OFR2 predicts that ruthenium-site tin (site 2 of 2) in 9R-RuBaO3 (1 in 6) (remark: doubtful: it includes the strain energy of another functional's geometry) has a substitution energy of -0.73 eV. r2SCAN predicts that a neutral vacant tin site (site 3 of 6) in Sn6Cu3Au2Co (P3m1, trigonal) (36-atom cell, from the pure elements) has a formation energy of 1.21 eV. r2SCAN gives bismuth-site germanium in Bi2SSe2 (C2/m, monoclinic) (1 in 14) a net spin moment of the cell of 1 μB and a largest spin moment on one atom of 0.161 μB. LDA predicts that a sheet of VHfS2Se2 (Cm, monoclinic) (1 layer) has a magnetic moment of 0.18 μB/atom. PBEsol gives ScCuB (Cmcm) a bulk modulus of 145 GPa. r2SCAN predicts that the (010) surface of ScYTe3 (P2_1/m, monoclinic) (8.4 Å film) has an electron affinity of 4.66 eV. vdW-DF3-opt2 predicts that a neutral Mo vacancy (site 4 of 4) in TaMo4CN4 (P3m1) (40-atom cell) has a density of states within about 0.4 eV of the Fermi level of 0.437 states/eV per atom. r2SCAN+SOC predicts that MgPd2 (Pnma) has a formation energy of -0.59 eV/atom. HISS gives the (110) surface of half-Heusler MgPdSb (F-43m) (15.5 Å film) (remark: doubtful: it includes the strain energy of another functional's geometry) a surface energy of 0.95 J/m2. r2SCAN gives a neutral vacant aluminum site (site 2 of 3) in Al4Ga3ZnBa2 (P-4m2, tetragonal) (30-atom cell) a mean outward shift of the defect site's first shell of neighbours of 0.065 Å and a largest shift of a host atom of 0.127 Å. r2SCAN+D3(BJ)-ATM gives Ti2ScKO6 (C2/c, monoclinic) an electron effective mass of 1.84 m_e. RS-DDH gives titanium-site vanadium (site 3 of 3) in Ti3PbO7 (P2_1/m, monoclinic) (1 in 12) (remark: doubtful: differences from other cells or methods may come from unequal k-meshes, smearings or other settings) a largest spin moment on one atom of 0.779 μB. HSE06 gives a (100) film of PdZr2H2 (about 8 Å thick) a work function of 3.85 eV. HSE06+D3(BJ) predicts that MoReS4 (Pm) has a computed smallest direct gap of 1.202 eV and a hole mass (harmonic mean over directions) of 0.909 m_e. optB86b-vdW gives Cr2Ta2O11 (R-3m, rhombohedral) a computed widest gap near the Fermi level of 1.903 eV and a computed gap between filled and empty levels of 1.903 eV. rVV10 gives tungsten-site vanadium (next to 2 S and 4 Se) in W3TaS5Se3 (Pm, monoclinic) (1 in 6) a density of states within about 0.4 eV of the Fermi level of 0.322 states/eV per atom.